Computed values

crystal, symmetry, case, method, remark, E_surf [J/m^2], expt.
Ti₂SiGe₃ (100), C2, 8.7 Å thick layer, DFT-LDA, -, 1.75, -
MnS2, Pa-3, "(001) surface, 5.5 Å film", DFT (PBE), -, 0.52, -
TiGeSi, Fdd2, "(100) surface, 3.7 Å film", DFT (PBEsol), -, 1.86, -
GaInAsSb (112̄0), R3m, 6.6 Å thick layer, DFT (PBE), -, 0.35, -
wurtzite AlN (101̄0), P6₃mc, 10.8 Å thick layer, DFT (PBE), doubtful: it includes the strain energy of another functional's geometry, 2.19, -
antifluorite K₂S (111), -, 12.7 Å thick layer, r2SCAN meta-GGA, -, 0.20, -
β-Si₃N₄ (0001), P6₃/m, 4.4 Å thick layer, DFT (PBEsol), -, 3.03, Si3N4 (phase not stated): mean surface energy = 1.8 J/m² (clean powder)
Mg₂SnSiN₄ (100), I4̄, 11.8 Å thick layer, r2SCAN meta-GGA, doubtful: it includes the strain energy of another functional's geometry, 3.14, -
HfTiO4, P21/c, "(001) surface, 7.8 Å film", MACE-MPA-0+D3(BJ) (machine-learned potential), -, 1.46, -
MnCo2, P-3m1, "(0001) surface, 11.9 Å film", PET-OMat-S (machine-learned potential), -, 2.16, -
Ta₂MoCo (110), Fm3̄m, 4.4 Å thick layer, PET-OMat-S (machine-learned potential), -, 2.25, -
Al₂Pd₃ (110), I4/mmm, 8.7 Å thick layer, PET-OMat-S (machine-learned potential), -, 1.20, -